Simulation summary

Calculations on the point defect W$_{Al}$ in ordered Ga$_{0.875}$Al$_{0.125}$As (#216) (chemically ordered alloy) with HSE06 hybrid DFT yield a minimum W–As interatomic distance in charge state 0 of 2.44 Å, an off-center displacement of W (charge state 0) of 0.01 Å, a minimum W–As interatomic distance in charge state -1 of 2.42 Å and an off-center displacement of W (charge state -1) of 0.02 Å.